DFT results

r2SCAN+rVV10 run on Ag2HgSnS4 in No. 121 finished: quadrupole coupling size (S) = 17.5 MHz, highest NQR line (S) = 9.68 MHz
r2SCAN run on Sc2NiIrGa4 in Amm2 finished: field gradient Vzz (Ni) = 2.57 ×10²¹ V/m², field gradient's asymmetry (Ni) = 0.25, quadrupole coupling size (Ni) = 10.1 MHz, highest NQR line (Ni) = 5.08 MHz